## cubic PbVO3 (space group Pm-3m)
LDA results
magnetic moment: 0.07 μB/atom